Computed values

Task: estimate the r2SCAN+D3(BJ) result for the (11-20) facet of SrMgGa4 in P-6m2 (film 6.6 angstroms in thickness).
Answer: surface energy σ 0.90 J m⁻²

Q: What does vdW-DF2 give for the (11-20) facet of ZnHfN2 in P3m1 (film 9.7 angstroms in thickness) (remark: doubtful: it includes the strain energy of another functional's geometry)?
A: The surface energy σ is 1.50 J m⁻².

Q: What does optB86b-vdW give for the (11-20) facet of HgBiAs in R3m (film 10.0 angstroms in thickness) (remark: doubtful: it includes the strain energy of another functional's geometry)?
A: The surface energy σ is 0.42 J m⁻².

Task: estimate the PET-OMat-S (machine-learned potential) result for the (101) facet of Ti5WCo4 in P4/mmm (film 11.8 angstroms in thickness).
Answer: surface energy σ 2.44 J m⁻²

Task: estimate the HISS result for the (100) facet of YAu2Ga2 in P4/nmm (film 6.4 angstroms in thickness) (remark: doubtful: it includes the strain energy of another functional's geometry).
Answer: surface energy σ 1.21 J m⁻²

Task: estimate the PET-MAD-S 1.6 (machine-learned potential) result for the (010) surface of V2CuGa in P21/m (7.8 Å film).
Answer: surface energy σ 2.07 J m⁻²

Q: What does MS0 give for the (100) facet of CuSn4 in P4/nbm (film 12.6 angstroms in thickness) (remark: doubtful: it includes the strain energy of another functional's geometry)?
A: The surface energy σ is 0.66 J m⁻².

Q: What does BEEF-vdW give for the (100) facet of Ag2CuSbSe4 in I-42m (film 5.7 angstroms in thickness) (remark: doubtful: it includes the strain energy of another functional's geometry)?
A: The surface energy σ is 0.37 J m⁻².

Q: What does DFT (PBEsol) give for the (110) surface of V3PdCu in I4mm (6.4 Å film)?
A: The surface energy σ is 2.39 J m⁻².

Task: estimate the HSE06 hybrid DFT result for the (100) surface of Mg2HgZnS4 in I-42m (8.5 Å film).
Answer: surface energy σ 0.95 J m⁻²

Q: What does DFT-LDA give for the (11-20) surface of GeSi3C in R-3m (3.6 Å film) (remark: doubtful: it includes the strain energy of another functional's geometry)?
A: The surface energy σ is 0.98 J m⁻².

Q: What does HSE06 hybrid DFT give for the (11-20) facet of LaZnAsN in R3m (film 7.9 angstroms in thickness) (remark: doubtful: it includes the strain energy of another functional's geometry)?
A: The surface energy σ is 0.75 J m⁻².